Computed values

* BaLi2O2 (I4_1/amd, No. 141): MACE-MPA-0 (machine-learned potential) K_0 56 GPa
* CsAuSeS (P2/m, No. 10), 4 + 4 superlattice: DFT-PBEsol E_form -0.61 eV/atom
* TiV2Mo (Immm, No. 71): mBEEF (remark: doubtful: it includes the strain energy of another functional's geometry) E_form -0.04 eV/atom
* NbSe (P-6m2, No. 187): DFT-HSE06 calculated bandgap energy 0.00 eV
* SrInBi2 (P4/mmm, No. 123): DFT-HSE06 calculated bandgap energy 0.00 eV
* ScTiGe (P4/nmm, No. 129): AM05 reflectance at 589 nm 55.07 %, refractive index at 589 nm 3.447, extinction coefficient κ (λ = 589 nm) 3.304, refractive index at 193 nm 1.762, extinction coefficient κ (λ = 193 nm) 2.566
* ordered Mo1.5W1.5Ge (R32, No. 155), 1 + 1 superlattice: LAK calculated bandgap energy 0.00 eV
* Fe3Al (Pm-3n): PBEsol+DMFT maximum long-time d-shell magnetic moment in the paramagnetic phase 1.384 μ_B, maximum instantaneous local moment of a d shell 2.145 μ_B, mass enhancement m*/m 3.243
* Zr2Si (P4/nmm, No. 129): PET-MAD-S 1.6 (machine-learned potential) K_0 110 GPa
* LuScSe4 (P4/nmm, No. 129), 4 + 4 superlattice: DFT-PBEsol DOS within ~0.4 eV of E_F 0.168 states/eV per atom
* VW2Si3C6 (P3m1, No. 156): DFT-HSE06 calculated bandgap energy 0.00 eV
* ordered Ta0.5Nb0.5V2 (F-43m, No. 216): OFR2 volume per atom 14.8 A^3/atom
* SnZnTeSe (P3m1, No. 156): r²SCAN+rVV10 D_calc 5.343 g/cm3, mean nearest-neighbour distance 2.642 Å, unit-cell parameter a 4.176 Å, lattice constant c 16.07 Å, average distance from Te to its 3 nearest neighbors 2.547 Å
* ordered Al0.25In0.25Ga0.5As (Pm, No. 6), 1 + 1 superlattice: DFT-HSE06 D_calc 4.979 g/cm3, mean nearest-neighbour distance 2.478 Å, unit-cell parameter a 7.085 Å, lattice constant b 4.088 Å, lattice constant c 7.094 Å, conventional unit-cell parameter β 109.5 deg
* Cr3Mo3Ge2 (R32, No. 155), 1 + 1 superlattice: WC DOS within ~0.4 eV of E_F 0.688 states/eV per atom
* Sb2S2Te, nanosheet: HSE12s calculated bandgap energy 1.48 eV
* NbFeCo4 (F-43m): PET-OMat-S (machine-learned potential) K_0 171 GPa
* ScRh2NiB (P4/mmm, No. 123): AM05 (remark: doubtful: it includes the strain energy of another functional's geometry) E_form -0.71 eV/atom
* LaCo (P6_3/mmc, No. 194): DFT-HSE06 DOS within ~0.4 eV of E_F 0.473 states/eV per atom, spin polarization near the Fermi level 11.00 %, largest on-site spin moment 1.433 μ_B
* NaRhSe2 (R-3m, No. 166): BEEF-vdW m_h* (harmonic average over directions) 1.706 m_e
* AlS (I4/mmm): RPA@r²SCAN E_form -1.02 eV/atom
* CrFeGe2 (Fm-3m): MS-PBEl (remark: doubtful) DOS within ~0.4 eV of E_F 0.665 states/eV per atom, spin polarization near the Fermi level -67.92 %, largest on-site spin moment 2.909 μ_B
* Ni3Pd3Cd2 (P-6m2, No. 187), 1 + 1 superlattice: MACE-MPA-0 (machine-learned potential) K_0 112 GPa
* ordered Hf0.5Ti0.5V2MoN2 (Pmn2_1, No. 31), 2 + 2 superlattice: DFT-r2SCAN calculated bandgap energy 0.00 eV